Q: What does r²SCAN on HSE06 geometries give for the complex formed by substitutional vanadium on the silicon site and substitutional arsenic on the silicon site in 4H-SiC [No. 186] (4H polytype, charge 0, spin 1, on the hexagonal site of Si and the quasi-cubic site of Si, about Cs symmetry, nucleus: Si with 4 C at 1.85 to 1.90 Å, 3.02 Å from the atom with the most spin, mean of 2 alike) (remark: the isotropic part lacks core polarization)?
A: The isotropic ²⁹Si hyperfine coupling a is -21.2 MHz and the axial ²⁹Si hyperfine coupling b (A∥ = a + 2b) is -0.93 MHz.